Calculated properties

Q: What does rev-vdW-DF2 give for the formation of MoO2(NH2)* and HBr* from MoO2(NH2)Br* and H* on the (001) facet of β-Mo2N terminated by both molybdenum and nitrogen (remark: this method missed its lab check; the program warned about an electronic state; probably too high; no saddle, and the path may rise further; the top lies below the separated reactants or products)?
A: The energy barrier of the proposed pathway from the isolated adsorbed reactants is 2.21 eV.

Task: estimate the DFT-HSE06 result for a vacancy of O next to a vacancy of O in monoclinic HfO2 in P21/c (in its lowest form at each charge) (remark: not checked against measurements).
Answer: V_rel (q = 0) -2.1 Å^3, rate of change of formation energy with (001) in-plane biaxial tensile strain at charge 0 0 meV/% and strain derivative of the defect formation energy under uniaxial tension along [100], charge state 0 3 meV/%

Q: What does r2SCAN-D4//PBE0-D3(BJ) give for the gas-phase reaction Rh(EtCp)(CO)2 → Rh(EtCp)(CO) + CO (remark: not checked against measurements; the program warned about an electronic state; a ground state's spin is unsure)?
A: The 298 K enthalpy of reaction is 248.8 kJ mol⁻¹.

Q: What does B2GP-PLYP-D3(BJ)//ωB97X-D3(BJ) give for the gas-phase dissociative electron attachment e⁻ + GaMe3(NH3) → GaMe2(NH3)⁻ (as loosely held pieces) + CH3 (remark: not checked against measurements)?
A: The thermochemical onset at 0 K is 2.72 eV.

Task: estimate the DFT-HSE06 result for a double selenium vacancy on adjacent sites of one atomic plane in suspended monolayer 2H-WSe2.
Answer: ground-state charge for electron chemical potential at midgap 0.00 e, highest thermodynamically stable charge state 0.00 e and q_min (stable charge states) -1 e

Task: estimate the HSE06+rVV10 on r2SCAN+rVV10 geometries result for Mo single atom on pristine GaSe monolayer, free-standing (remark: not checked against measurements; the top is a crossing of two electronic states; a trap on the path costs more to leave; assumes that the spin changes freely).
Answer: energy barrier for passing through the monolayer from the landing site 0.31 eV

Task: estimate the DFT-r2SCAN result for the 12 non-hydroxyl O atoms (those within 4 Å of the defect) at interstitial H (charge +1; as a hydroxyl; nearest metals Zn at 2.3 Å, In at 2.7 Å, Zn at 2.7 Å, Zn at 2.8 Å and In at 2.8 Å) in amorphous In-Zn-O with In:Zn = 1:3 (remark: not checked against measurements; a learned potential made the glass; without the cell's charged background, about 0.2 eV higher per unit of positive charge).
Answer: site-averaged initial-state O 1s CLBE shift relative to the same sites without the defect 0.12 eV

Q: What does DFT (LDA) give for GaN in the flat-layer P6_3/mmc-type hexagonal structure (planarity imposed), with Ca on 25% and Si on 25% of cation sites (fully relaxed Ga24Ca12Si12N48 supercell, one special quasi-random structure) (remark: not checked against measurements)?
A: The lattice parameter a is 3.402 Å and the c-axis lattice parameter is 4.593 Å.

Q: What does r2SCAN+rVV10 give for bis(cyclopentadienyl)cobalt adsorbed on clean ruthenium (0001) surface (slab cell with a surface area of 1.01 nm²)?
A: The Δμ per cell on adsorption (positive for positive end outward) is 0.74 e Å, the ΔΦ_ads is -1.34 eV, the ΔZPE for adsorption is -0.07 eV and the entropy of adsorption in the harmonic approximation at 250 °C and 1 bar is -170 J/(mol K).

Q: What does ωB97M-V//ωB97X-D3(BJ) give for gaseous Fe(CO)3(NMe3)⁺ (cation of: tricarbonyl(trimethylamine)iron) (remark: a ground state's spin is unsure)?
A: The ground-state multiplicity is 4.

Task: estimate the binary-encounter-Bethe (BEB) theory on Hartree-Fock orbitals with an ωB97M-V threshold result for gaseous Ir(OAc) (name: (acetato)iridium) (remark: not checked against measurements; its ionization threshold is unsure; Hartree-Fock's electronic state may differ from DFT's; a ground state's spin is unsure).
Answer: maximum total electron ionization cross section σ_max 13.4 Å² and electron energy at the ionization cross section maximum 82 eV

Q: What does PBEsol (partly with r2SCAN force constants) + T-matrix and Boltzmann transport give for B on C's site in 4H-SiC in P63mc (4H polytype, quasi-cubic (k) C site, neutral, 1 unpaired electron, averaged over directions) (remark: the same calculation in r2SCAN missed its lab check; leaves out scattering by the defect's spin or reorientation; rough, as it's largely extrapolated to long waves; rough, as its electronic state depends on the k-points; the force constants are rough; sensitive to a small gap between the defect's levels)?
A: The lattice thermal conductivity κ_L (300 K, 1e21 defects/cm³) is 89.6 W/(m K).

Q: What does ωB97M-V/SMD//B3LYP-D4 give for aqueous-phase Si–N bond scission by F⁻/NH4⁺ in the SiN_x model cluster Si(NHSiH3)3-NH2 (associative mechanism, 3 additional explicit waters, preformed etchant complex at 1 mol/L) (remark: this method missed its lab check)?
A: The ΔG of the reactant complex vs. separated reactants (25 °C) is 30.2 kJ mol⁻¹, the ΔG‡(TS1) vs. separated reactants (Si–F formation, 25 °C) is 45.1 kJ mol⁻¹, the free energy ΔG of the reaction intermediate referenced to infinitely separated reactants (adduct, 25 °C) is -13.6 kJ mol⁻¹, the Gibbs free energy of TS2 (Si–N bond cleavage) relative to the separated reactants at 25 °C is 5.2 kJ mol⁻¹ and the Gibbs free energy of the product complex relative to the separated reactants at 25 °C is -20.9 kJ mol⁻¹.

Task: estimate the DFT-r2SCAN result for an O atom (bonded to 4 In; 3.94 Å from the defect) at interstitial H (charge +1; as a hydroxyl; nearest metals Zn at 2.2 Å, Zn at 2.3 Å, Zn at 2.4 Å, In at 2.8 Å and In at 2.9 Å) in amorphous mixed oxide of indium, gallium and zinc in the atomic proportions 5:1:6 (remark: such values missed their lab check; a learned potential made the glass).
Answer: ¹⁷O NMR quadrupolar coupling parameter C_Q 3.72 MHz and asymmetry parameter of the nuclear quadrupole interaction 0.18

Task: estimate the ωB97M(2)//PBE0-D3(BJ) result for the gas-phase reaction In(CH2SiMe3)Cl2 → InCl2 + CH2SiMe3 (remark: not checked against measurements).
Answer: bond dissociation enthalpy at 298 K 277.1 kJ mol⁻¹

Q: What does rev-vdW-DF2 give for cyclo[CH2CH2CH2CH2CH] adsorbed on Mo(110) (remark: this method missed its lab check)?
A: The ΔE_f [CH4(g)/H2(g) reference] is 2.90 eV.

Q: What does DFT-r2SCAN give for carbon at an interstitial site (C_i) in beta-molybdenum disilicide?
A: The distance between C and its nearest neighbor Si in the 0 charge state is 1.73 Å and the distance between C and its nearest neighbor Si in the -2 charge state is 1.79 Å.

Q: What does ωB97X-D3(BJ) give for gaseous YOBr⁻ (doublet, anion of: bromooxoyttrium)?
A: The Hirshfeld atomic charge of Y is 0.13 e, the Hirshfeld atomic charge of O is -0.69 e, the Hirshfeld atomic charge of Br is -0.45 e, the Hirshfeld spin density on Y is 0.97, the Hirshfeld spin density on O is 0.00 and the Hirshfeld spin density on Br is 0.03.

Q: What does r2SCAN+rVV10//rev-vdW-DF2 give for the reaction CoH* + H* → Co* + H2* on Al/Co-terminated CoAl(110) (remark: the same calculation in rev-vdW-DF2 missed its lab check; the energy of spin polarization is rev-vdW-DF2's; the program warned about an electronic state; may be too high, as its change with spin is borrowed; probably too high; only an estimate, as no saddle converged; the slab's lower magnetic state isn't used)?
A: The ΔE‡ from the separately adsorbed reactants is 1.33 eV.

Task: estimate the DD-RSH-CAM result for ruthenium at the zirconium position (RuZr) in ZrO2 (zirconium dioxide) in Pca2_1, orthorhombic (remark: less sure for a partly filled d or f shell; a charge may not be stable; the carriers may be the host's own).
Answer: E(2+/3+) - E_VBM 0.91 eV and E_CBM - E(2+/3+) 5.55 eV

Task: estimate the DFT-r2SCAN result for hexagonal rhenium diboride in P6_3/mmc, hexagonal (remark: not checked against measurements).
Answer: total Fermi surface area, summed over both spins 27.6 Å⁻², mean Fermi velocity v_F 8.66 ×10⁵ m/s and DOS at E_F 0.200 states/(eV atom)

Q: What does r2SCAN+rVV10 give for HF/SiO2 (single molecule on a pristine free-standing hexagonal bilayer) (physisorbed)?
A: The magnetic moment from the integrated net spin density is 0.00 μ_B.

Q: What does DFT-r2SCAN give for a Zn atom (bonded to 4 O; 3.52 Å from the defect) at an O vacancy (charge +2; the missing O was bonded to 1 In and 2 Ga; nearest metals In at 2.5 Å, Ga at 2.6 Å, Ga at 2.8 Å, Zn at 3.3 Å and Zn at 3.3 Å) in low-density a-InGaZnO4 model with ρ = 4.75 g·cm⁻³ (remark: such values missed their lab check; a learned potential made the glass)?
A: The QCC C_Q for Zn-67 is 45.4 MHz and the asymmetry parameter of the nuclear quadrupole interaction is 0.59.

Task: estimate the ωB97M-V//ωB97X-D3(BJ) result for gaseous CH3CH2OSi(CH2CH2CH2)(OCH2CH3)2 (remark: not checked against measurements).
Answer: IP_ad (cation rearranges during geometry optimization) 5.48 eV